First-principles data

clean β-Si3N4(0001) surface, Cl atom (bonded to B, and to Si of the surface; one of 3 alike) of intact adsorbed BCl3, coverage 0.67 per nm² / HSE06 ΔSCF on r2SCAN+rVV10 geometries (remark: its lab check passed, but had no case like this; the surface is metastable, as it has a lower form; at best metastable, as a reacted form is lower) / E_B(Cl 2p3/2) (adsorbate-free surface E_vac = 0, calibrated to one experimental line) 206.72 eV
F⁻ attack on SiH(OH)2–OSiH3 (molecular model of hydrogen silsesquioxane) in water with cleavage of the Si–O bond, 3 further explicit waters, etchant at 1 mol/L, associative path / DLPNO-CCSD(T)/CBS//B3LYP-D4 plus ωB97M-V/SMD solvation (remark: this method missed its lab check) / free energy of the pre-reaction complex with respect to the isolated reactants at 25 °C 21.1 kJ/mol / ΔG‡(TS1) vs. separated reactants (Si–F formation, 25 °C) 40.2 kJ/mol / free energy of the adduct intermediate relative to the isolated reactants at 25 °C 24.7 kJ/mol / Gibbs energy of the Si–O cleavage transition state (TS2) at 25 °C measured from the reactants at infinite separation 55.3 kJ/mol / Gibbs free energy change from the separated reactants to the product complex at 25 °C 37.0 kJ/mol
alpha-Al2O3 in R-3c, Fe on Al's site, net spin 2 μB at charge +1 and 3 μB at charge 0, in a metastable form at charge 0 / DD-r2SCAN + one-dimensional multiphonon theory with HSE06 coupling (remark: a lower electronic state was found; such values missed their lab check badly, and real capture can be far faster) / hole capture cross section by direct multiphonon emission at 300 K for the defect in charge state 0 3.7e-19 cm²
Ti in P63/mmc, hexagonal, tungsten on a titanium site at an I2-type (0001) stacking fault / RPBE on r2SCAN geometries (remark: not checked against measurements) / E_seg at the site nearest the fault plane, negative for binding -0.254 eV
amorphous InGaZnO4 of low density (5.53 g/cm³), Ga atom (neighbours O at 1.84, 1.86 and 1.89 Å; H at 1.65 Å; nearest metal Zn at 2.86 Å; 1.65 Å from the defect) at an O vacancy holding two H (charge 0; as two H on metals; the missing O was bonded to 1 In and 2 Ga; nearest metals Ga at 1.6 Å, In at 2.2 Å, Ga at 2.5 Å, Zn at 2.9 Å and Ga at 3.6 Å) / r2SCAN (remark: such values missed their lab check; a learned potential made the glass) / ⁷¹Ga quadrupolar coupling constant C_Q -9.3 MHz / quadrupolar asymmetry parameter η_Q 0.65
amorphous indium gallium oxide with an atomic In:Ga ratio of 1:5, O atom (bonded to 1 In and 3 Ga; 2.65 Å from the defect) at an O vacancy holding one H (charge +1; as H on metal; the missing O was bonded to 3 Ga; nearest metals Ga at 1.9 Å, Ga at 2.1 Å, Ga at 2.3 Å, In at 3.0 Å and Ga at 3.4 Å) / r2SCAN (remark: such values missed their lab check; a learned potential made the glass; the sign means little, as η is near 1) / ¹⁷O quadrupolar coupling constant C_Q 1.03 MHz / quadrupolar asymmetry parameter η_Q 0.96
gas-phase dissociative ionization e⁻ + InMe2(StBu) → InMe(StBu)⁺ + CH3 + 2 e⁻ / B2GP-PLYP-D3(BJ)//ωB97X-D3(BJ) (remark: not checked against measurements) / E_th (thermochemical, 0 K) 8.62 eV
4H-SiC, indium dopant on a silicon site, 4H polytype, charge 0, spin 1/2, on the hexagonal site of Si, about C1 symmetry, nucleus: In with 4 C at 2.10 to 2.18 Å, part of the defect, 2.18 Å from the atom with the most spin / HSE06 / indium-115 quadrupole coupling constant eQV_zz/h 335 MHz / electric field gradient asymmetry parameter 0.25 / spin-up minus spin-down electron count in the atom's Voronoi cell 0.044 electrons / s contribution to the site's PAW-sphere spin magnetisation -0.009 electrons / atomic p spin population ρ_p (PAW sphere) 0.056 electrons / d-orbital spin population in the atom's PAW sphere 0.018 electrons
gas-phase dissociation BH2(iPr) → BH2 + iPr / PBE0-D3(BJ)//ωB97X-D3(BJ) (remark: not checked against measurements) / energy required to break the bond at T = 0 K 4.03 eV
α-cristobalite SiO2(101) with 4.9 single silanols per nm², etch step (*O)3TiF + HF(g) + H2O(g) → (*O)2TiF2···*OH + H2O(g) (HF adding across the Ti-O back bond, with H2O as the proton's relay; Ti in place of the reacting Si atom), 1.63 nm² cell / HSE06-D3(BJ)//r2SCAN+rVV10 (remark: r2SCAN+rVV10 missed its lab check on barriers; a better way to the gas may need less; a lower adsorbed state, with the proton already passed, may exist) / effective activation energy E_a,eff (largest rise from any state to any subsequent state, desorption included) 0.87 eV
the gas-phase reaction VF4 + H2O → VF3(OH) + HF / r2SCAN-D4//PBE0-D3(BJ) (remark: not checked against measurements; the saddle lies below the separated products; the barrier from the reactants' complex may be much higher) / Δ‡H (one step, 298 K, from separated reactants) 7.7 kJ/mol
gas-phase oxidative addition MoCp2 + Si2H6 → Mo(SiH3)2Cp2 / r2SCAN-D4//ωB97X-D3(BJ) (remark: the same calculation in ωB97M-V missed its lab check on transition metals' reaction enthalpies) / Δ_rH(298 K) -169.8 kJ/mol
bare Cu(111), ordered monolayer of the sulfonic acid C12H26O3S (R-SO3H → RSO3* + ½ H2, R = dodecyl) / BEEF-vdW on rev-vdW-DF2 geometries (remark: not checked against measurements; a small difference, which magnifies errors) / energy change per molecule added on taking the packing density from 3.64 to 4.55 per nm² (negative if energy is released) -2.1 eV / energy change per molecule added on taking the packing density from 4.55 to 5.21 per nm² (negative if energy is released) 0.7 eV
(2×1)-reconstructed Si(100) surface with each dimer capped by one NH2 and one H and all NH2 on the same side of the row, band of the Hf-Cl stretch of Cl bonded to Hf (mixed with the motion of the slab's own bonds; the lower in wavenumber of 2 such; one mode per cell) at the reacting site after the step N-H* + HfCl4 → N-HfCl3* + HCl, 1.2 nm² cell / PBEsol (remark: not checked against measurements; the product may have lower forms; less sure, as it couples to atoms that were held) / infrared intensity I_⊥ (per cell, field perpendicular to the surface plane) 0.3 km/mol
reaction Rh(cod)(Cp)* → Rh(cod)* + (Cp)* on Rh(111) precovered with 5.1 O per nm², 1.57 nm² cell, cod: 1,5-cyclooctadiene / harmonic transition-state theory on optB88-vdW//rev-vdW-DF2 (remark: the same calculation in rev-vdW-DF2 missed its lab check on clean surfaces' barriers; the saddle is mainly another motion than the bond's breaking; may be too fast, as any rise to the separated fragments isn't counted) / log₁₀ of the forward rate constant k_f (s⁻¹) at 200 °C 7.4 / log₁₀ of the forward rate constant k_f (s⁻¹) at 300 °C 8.3 / log₁₀ of the forward rate constant k_f (s⁻¹) at 400 °C 8.8
indium arsenide (InAs) in F-43m, cubic, nitrogen replacing arsenic at the intrinsic stacking fault on the (111) plane, charge 0, relative to its site in the bulk / HSE06 on r2SCAN geometries (VASP) (remark: not checked against measurements) / segregation energy E_seg (negative if favourable) in locally hexagonal stacking, 0.4 Å from the fault centre on the anion-face side -0.007 eV / site energy ΔE in a hexagonal (h) stacking environment, 3.1 Å from the centre of the planar defect towards the cation-terminated face -0.010 eV